First-principles data

ordered Mg0.5Zn0.5Ag (Fm-3m); DFT (r2SCAN); formation energy from the elements -0.13 eV atom⁻¹
CaPt2Si4 (Pnma); DFT (r2SCAN); 5d-projected electron count per Pt site in the occupied bands 8.9; occupied Pt 5d band center relative to the Fermi level -5.25 eV; 3p-projected electron count per Si site in the occupied bands 2.9; occupied Si 3p band center relative to the Fermi level -4.69 eV
Co1 Ta1 Te2 (P2_1/c); r2SCAN+rVV10; Co 3d contribution to N(EF) in states per eV per Co atom 0.35; Ta 5d contribution to N(EF) in states per eV per Ta atom 0.23; Te 5s contribution to N(EF) in states per eV per Te atom 0.003; Te 5p contribution to N(EF) in states per eV per Te atom 0.11
Fe7 Zn1 (I4/mmm); DFT (r2SCAN); interband contribution to ε2 at 0.5 eV 94; interband contribution to ε2 at 0.75 eV 56; interband contribution to ε2 at 1 eV 39; interband contribution to ε2 at 1.25 eV 23; interband contribution to ε2 at 1.5 eV 18; interband contribution to ε2 at 2 eV 16